Computed values

Calculations on the complex formed by fluorine at the oxygen position and phosphorus at the silicon position (F(O)–P(Si)) in zircon-type ZrSiO4 (charge state 0) with r2SCAN (remark: such values missed their lab check) yield an initial-state O 1s core-level binding energy shift relative to the pristine crystal for an atom 1.5 Å from the defect center of 0.72 eV, an O 1s core-electron binding energy shift ΔCEBE referenced to defect-free bulk (initial-state model, mean of 2 atoms at a distance of 1.8 Å from the defect centre) of 0.45 eV, an O 1s core-electron binding energy shift ΔCEBE referenced to defect-free bulk (initial-state model, mean of 2 atoms at a distance of 3.1 Å from the defect centre) of 0.01 eV, an O 1s core-electron binding energy shift ΔCEBE referenced to defect-free bulk (initial-state model, mean of 2 atoms at a distance of 3.5 Å from the defect centre) of 0.01 eV, an initial-state Si 2p core-level binding energy shift relative to the pristine crystal for an atom 3.6 Å from the defect center of 0.03 eV and an initial-state O 1s core-level binding energy shift relative to the pristine crystal for an atom 3.7 Å from the defect center of -0.11 eV.
Calculations on the reaction SiCl2I2* → SiClI2* + Cl* on Ni/Si-terminated NiSi(010) (axes b < a < c) with harmonic transition-state theory on rev-vdW-DF2 (remark: this method missed its lab check on barriers; the path may rise further; only an estimate, as no saddle converged) yield a log10 k_fwd (s⁻¹) at 200 °C of 10.3, a log10 k_fwd (s⁻¹) at 300 °C of 10.6, a log10 k_fwd (s⁻¹) at 400 °C of 10.8, a base-10 logarithm of the per-site reverse rate constant in s⁻¹ at 300 °C and unit coverages of -1.0 and a log10 of the fraction of gas-phase collisions with the surface that lead to reaction at 300 °C of 0.0.
With transition-state theory on ωB97M-V//r²SCAN+rVV10 with a CCSD(T) cluster correction, we obtain for the ligand transfer F* + AlCl2(CH3) → Cl* + AlFCl(CH3), which hands Cl to a top Si atom (originally bonded to 3 N and 1 F) on F/NH-terminated β-Si3N4(0001) (6.0 F/nm², 6.0 NH/nm²) (cell area 1.50 nm²) (remark: r2SCAN+rVV10 missed its lab check on barriers; a higher saddle may lie on the way; a lower path may exist) a log10(rate/s⁻¹) per free site, from the gas at 1 Torr and 150 °C of -9.1, a log10(rate/s⁻¹) per free site, from the gas at 1 Torr and 250 °C of -7.3, a log10(rate/s⁻¹) per free site, from the gas at 1 Torr and 350 °C of -6.1, a log10 of the unimolecular rate constant in s⁻¹ at 150 °C, adsorbed state to transition state of -6.9, a log10 of the unimolecular rate constant in s⁻¹ at 250 °C, adsorbed state to transition state of -3.2 and a log10 of the unimolecular rate constant in s⁻¹ at 350 °C, adsorbed state to transition state of -0.7.
Calculations on the second transition state in the aqueous cleavage of the Si-O bond of Si(OH)3-OH by HF (6 further explicit waters, etchant at 1 mol/L, associative path; at this point: H transfer) with ωB97M-V/SMD//B3LYP-D4 yield a Si–O(leaving group) Wiberg bond index of 0.48, an IAO partial charge of the central Si of 1.91 e and a charge of the departing O atom in the intrinsic atomic orbital basis of -0.79 e.
Calculations on an O atom (bonded to 1 In, 1 Ga and 2 Zn; 3.54 Å from the defect) at an O vacancy holding one H (charge -1; as H on metal; the missing O was bonded to 1 In, 1 Ga and 2 Zn; nearest metals Zn at 1.5 Å, Ga at 1.7 Å, Zn at 2.0 Å, In at 2.6 Å and Ga at 3.5 Å) in amorphous phase of In-Ga-Zn-O with 1:3:6 cation stoichiometry with r2SCAN (remark: not checked against measurements; a learned potential made the glass; metals trap two of the electrons, and in HSE06 such forms are almost never as stable as charge +1; without the cell's charged background, about 0.2 eV higher per unit of positive charge; with the core hole its sign may differ) yield an O 1s binding energy shift without final-state effects, relative to the O average in the defect-free film of 0.04 eV and an O 1s binding energy shift in the initial-state approximation, relative to the same atom without the defect of -0.17 eV.
With r2SCAN, we obtain for the complex formed by carbon at the oxygen position and niobium at the hafnium position (C(O)–Nb(Hf)) in monoclinic HfO2 (space group No. 14) (charge-state-specific ground-state geometry) (remark: not checked against measurements) a relaxation volume of the defect with charge -2, electron chemical potential at the VBM of 7.8 Å^3 and a trace of the relaxation volume tensor for q = -2, E_F at the CBM of 6.0 Å^3.
With HSE06 on r²SCAN geometries, we obtain for an O atom (neighbours In at 2.06 Å (which has 5 O), In at 2.07 Å (5 O), In at 2.14 Å (5 O); 1.8 Å from the defect) at an O vacancy with one H 3.2 Å away (charge 0; as H on metal; the missing O was bonded to 4 In; the metals nearest to the vacant site are In at 1.9 Å, In at 2.0 Å, In at 2.4 Å, In at 3.8 Å and In at 3.8 Å) in amorphous ternary oxide containing indium and gallium in a mole ratio of 3 to 1 (remark: not checked against measurements; a learned potential made the glass; it may ionize in a larger cell; this form is never the stable one in HSE06) a ¹⁷O isotropic hfcc of -52.7 MHz, a smallest-magnitude principal component of the oxygen-17 hyperfine interaction of -46.3 MHz, an intermediate-magnitude principal component of the oxygen-17 hyperfine interaction of -46.8 MHz and a principal ¹⁷O hyperfine coupling constant of largest magnitude of -65.0 MHz.
With r²SCAN+rVV10//rev-vdW-DF2, we obtain for the reaction SiH3CH3* → CH3* + SiH3* on Si-terminated PtSi(011) (axes b < a < c) precovered with 4.4 PF3 per nm² (A = 1.58 nm²) (remark: the same calculation in rev-vdW-DF2 missed its lab check on clean surfaces' barriers; the layer rearranges into a lower form than its reference; counts from the reactant's rearranged layer; the search may have missed a lower arrangement of the layer) a forward activation barrier from the adsorbed reactant of 1.08 eV.